Simulation summary

| formula | symmetry | case | theory | remark | surface formation energy [J/m^2] |
|---|---|---|---|---|---|
| TiSeS | Imma, #74 | (001)-oriented surface | DFT (r2SCAN) | - | 0.40 |
| GeSi7 | I-42m, #121 | (114)-oriented surface | r2SCAN+rVV10 | may be polar | 1.67 |
| EuZn7V16O48 | C2/m | (010) surface | DFT (r2SCAN) | - | 0.89 |
| Pd2Pt3Al2 | Ibam, #72 | (112)-oriented surface | DFT (r2SCAN) | - | 1.70 |
| LiNd3SiS7 | P63, #173 | (10-10)-oriented surface | DFT (r2SCAN) | - | 0.70 |
| B3Se2S | P-3m1, #164 | (0001)-oriented surface | r2SCAN+rVV10 | - | 0.15 |
| phenakite-type dilithium molybdate | - | (21-31)-oriented surface | DFT (r2SCAN) | - | 0.42 |
| Na2LiBa4AgTe4F4 | P222, #16 | (111)-oriented surface | DFT (r2SCAN) | - | 0.47 |
| Ta3Au2C2 | R-3m, #166 | (0001)-oriented surface | DFT (r2SCAN) | - | 1.27 |
| Ag20Bi3TcOF31 | Cm, #8 | (20-1)-oriented surface | DFT (r2SCAN) | - | 0.36 |
| CdZnTe2 | P-4m2, #115 | (112)-oriented surface | r2SCAN+rVV10 | - | 0.39 |
| Li2Zn3SnS6 | P-421m, #113 | (203)-oriented surface | DFT (r2SCAN) | perhaps lowered by a distortion | 0.62 |
| HfZrIr2Sb2 | P-4m2, #115 | (100)-oriented surface | DFT (r2SCAN) | may be polar | 1.78 |
| LiSn4Se8 | R-3m | (10-17) surface | DFT (r2SCAN) | - | 0.27 |
| FePd3Pb | I4/mmm, #139 | (001)-oriented surface | DFT (r2SCAN) | - | 0.57 |
| BaLaPd4Si4 | P4/mmm, #123 | (103)-oriented surface | DFT (r2SCAN) | - | 0.96 |
| HfZrNi6 | P63/mmc, #194 | (10-11)-oriented surface, NM calculation | DFT (r2SCAN) | - | 2.44 |
| Ga13SbAs7P7 | R3, #146 | (12-38)-oriented surface | DFT (r2SCAN) | - | 0.61 |
| Ca3GaO | Pm-3m, #221 | (100)-oriented surface | DFT (PBEsol) | - | 0.76 |
| HgSiI2 | Pmma | (201) surface | r2SCAN+rVV10 | - | 0.08 |
| TiTa2Co2CuInSn2 | Imm2, #44 | (001)-oriented surface, NM calculation | DFT (r2SCAN) | may be polar | 2.19 |
| Pd6In2B | Fm-3m, #225 | (111)-oriented surface | DFT (r2SCAN) | - | 1.28 |
| Ta2NiRhB2 | Pmn21 | (112) surface, no spin | DFT (r2SCAN) | - | 2.92 |
| Ag8CuMg15Ga7TiS32 | P1, #1 | (01-1)-oriented surface | DFT (r2SCAN) | may be polar | 0.60 |